Q: What does PBEsol on rescaled r²SCAN geometries give for an additional Cl atom in a-W64B20N16 (in one cell, at the highest saddle of the easiest endless path, with nearby atoms W 2.22, W 2.27, W 2.28, W 2.42, W 2.62 Å away, without zero-point energy) (remark: not checked against measurements; for H in metallic glasses such barriers are mostly above the measured ones; a learned potential made the glass)?
A: The per-atom permeation barrier relative to gaseous Cl2 is 4.14 eV.

Task: estimate the r2SCAN result for Si-site Ce (Ce_Si) in zircon (ZrSiO4).
Answer: nearest-neighbour distance dNN of Ce (neighbour: O), charge -1 2.09 angstrom and cerium displacement from the lattice site in the -1 charge state 0.80 angstrom

Q: What does ωB97M-V/SMD//B3LYP-D4 give for the second transition state in the aqueous cleavage of the Si-O bond of Si(C6H5)(OH)2-OSiH3 (a cluster model of a low-k film or a silane's monolayer) by HF (3 further explicit waters, etchant at 1 mol/L, associative path; at this point: H transfer)?
A: The Si–O(leaving group) Wiberg bond index is 0.41, the q_IAO(central Si) is 1.82 e and the q_IAO(leaving O) is -0.91 e.

Q: What does PBEsol give for an isolated W adatom on Cu(111) whose top layer contains Ti at a fraction of 1/4 (remark: the same calculation in r2SCAN+rVV10 missed its lab check on metal adatoms; the adatom is metastable, as it's lower once it enters or rearranges the surface; the added element's arrangement is assumed)?
A: The E_ads (vs. isolated atom, negative = bound) is -4.634 eV.

Q: What does r²SCAN+rVV10 give for the reaction Zr-O + HBr → Zr-Br + H-O of one molecule with one Zr-O bond in Zr2Al2O7 with an amorphous structure (site: one bond selected for low TS energy, length: 2.15 Å, attacked Zr neighbours: 7 O, leaving O neighbours: 2 Al + 1 Zr, angles to the bond at O: 103°, 129°) (remark: this method missed its lab check on reaction energies; a learned potential made the glass; other bonds change too; the search is unsure in glasses with a metal; the molecule splits at another bond first; the attacked bond doesn't fully break)?
A: The ΔEr with respect to the isolated gas molecule and the empty glass host (exothermic if < 0) is 0.49 eV.

Q: What does r²SCAN on HSE06 geometries give for Al-site Mn (Mn_Al) in aluminum nitride (charge -1, spin 5/2, about C3v symmetry, nucleus: Al with 4 N at 1.85 to 1.90 Å, 3.09 Å from the atom with the most spin, mean of 3 alike) (remark: the isotropic part lacks core polarization)?
A: The ²⁷Al isotropic hyperfine coupling constant is 2.69 MHz and the ²⁷Al anisotropic hyperfine constant b (A∥ = a + 2b) is 0.63 MHz.

Task: estimate the optB88-vdW//rev-vdW-DF2 result for Al(C2H5)I2 adsorbed on the Al/Cu-terminated (001) surface of η2-CuAl, indexed with b < c < a (remark: the same calculation in rev-vdW-DF2 missed its lab check).
Answer: adsorption energy E_ads (negative = bound) -2.42 eV and formation energy relative to Al(s), CH4(g), HI(g) and H2(g) -3.18 eV

Q: What does HSE06 on r²SCAN geometries give for a Ga atom (bonded to 4 O; 3.66 Å from the defect) at interstitial H (charge -1; as a hydroxyl; nearest metals Zn at 2.5 Å, Zn at 2.6 Å, In at 2.8 Å, Ga at 2.9 Å and Zn at 3.1 Å) in low-density a-InGaZnO4 model with ρ = 5.24 g·cm⁻³ (remark: such values missed their lab check; a learned potential made the glass; the structure isn't a minimum in HSE06; metals trap two of the electrons, and in HSE06 such forms are almost never as stable as charge +1)?
A: The nuclear quadrupole coupling constant C_Q of ⁷¹Ga is 22.4 MHz.

Q: What does r²SCAN-D4/SMD//B3LYP-D4 give for the aqueous cleavage of the Si-Ge bond of SiH3-GeH3 (a cluster model of SiGe) by acid hydrolysis with H3O⁺ (3 further explicit waters, etchant at 1 mol/L, direct path with no adduct) (remark: this method missed its lab check; probably too high, as the hydronium must stay beside the bond)?
A: The complexation free energy at 25 °C (reactant complex minus separated reactants) is 33.5 kJ/mol, the G(TS) − G(separated reactants) for Si–O bond making, Si–Ge bond breaking and 2 H transfers at 25 °C is 148.9 kJ/mol and the relative Gibbs energy of the post-reaction complex (25 °C, separated reactants as zero) is -11.9 kJ/mol.

Q: What does binary-encounter-Bethe (BEB) theory on G0W0 levels//ωB97X-D3(BJ) give for gaseous HfCl2(NEtMe) (name: dichloro(ethylmethylamido)hafnium) (remark: not checked against measurements)?
A: The σ_max (total electron-impact ionization) is 22.9 Å² and the position of the maximum in the electron ionisation cross-section is 70 eV.

Q: What does HSE06 give for the Al-Ta pair (Al_Hf–Ta_Hf) in ferroelectric orthorhombic hafnia (global-minimum configuration found for each charge state) (remark: the supercell may bias an open shell's anisotropy; not checked against measurements)?
A: The CTL (0/-1) referenced to the valence band edge, cell volume changed hydrostatically by -1.5% is 5.049 eV, the CTL (0/-1) referenced to the valence band edge, cell volume changed hydrostatically by +1.5% is 4.939 eV, the CTL (0/-1) referenced to the valence band edge, +2% in-plane biaxial strain on (001) is 4.934 eV, the (0/-1) charge transition level above the VBM at -1% strain under uniaxial stress along [100] is 4.961 eV and the (0/-1) charge transition level above the VBM at +1% strain under uniaxial stress along [100] is 5.019 eV.

Task: estimate the r²SCAN+rVV10 result for the reaction Ni(CO)4 → Ni(CO)3* + CO* (dissociative adsorption) on adsorbate-free Ta(110) (surface supercell of 1.23 nm²) (remark: not checked against measurements).
Answer: adsorption energy before reaction (negative if bound) -7.54 eV, energy change on going from the separated reactants to the product -7.07 eV and reaction energy for the lowest-energy site found, from separated reactants to product -8.54 eV

Task: estimate the HISS result for Pd on C's site in C (Fd-3m) (net spin 2 μB at charge 0 and 3 μB at charge -1) (remark: the spin is unsure; such values missed their lab check).
Answer: energy released on relaxing charge state 0 from the equilibrium geometry of charge state -1 to its own 0.24 eV, Huang-Rhys parameter for charge state 0, from the relaxed geometry of charge state -1 5.7, energy of the effective phonon mode at charge 0, 1D configuration coordinate for the 0/-1 transition 41 meV, energy released on relaxing charge state -1 from the equilibrium geometry of charge state 0 to its own 0.22 eV, Huang-Rhys parameter for charge state -1, from the relaxed geometry of charge state 0 5.6 and energy of the effective phonon mode at charge -1, 1D configuration coordinate for the 0/-1 transition 39 meV

Q: What does DD-r²SCAN give for Ta on Hf's site next to interstitial O in HfZrO4 (Pc) (an ordered alloy, in its lowest form at each charge) (remark: not checked against measurements)?
A: The Ω_rel for q = -1 with EF at the valence-band maximum is 1.9 Å³, the relaxation volume for q = -1, EF at the CBM is -0.3 Å³, the biaxial strain coefficient of the formation energy ((001) plane, tensile strain positive) in charge state -1, Fermi energy at the valence-band maximum is 110 meV/% and the formation energy change per unit tensile strain under [100] uniaxial stress, q = -1, EF at the valence band maximum is 54 meV/%.

Q: What does ωB97X-D3(BJ) give for the gas-phase protonolysis TS for SiH3OCH3 + H2 → SiH4 + CH3OH (singlet PES)?
A: The magnitude of the imaginary wavenumber is 1228 cm-1, the r(Si–H) for the extra bond linking the two reactants is 1.94 angstrom, the MBO(Si–H) for the additional bond between reactants 1 and 2 is 0.16 and the Hirshfeld charge of the first reactant fragment is 0.00 e.

Task: estimate the r²SCAN+rVV10 result for a shorted capacitor of wurtzite AlN (0001) between Ti-ended TiN(111) electrodes (8 cation planes thick, rock-salt TiN strained to fit the film, abrupt single-domain model, with 1 N added for each outermost cation at its top interface, polarized toward the top interface, planes counted from the interface that the polarization points away from) (remark: not checked against measurements).
Answer: average cation charge from Bader analysis in cation layer 7 2.40 e and average cation charge from Bader analysis in cation layer 8 2.40 e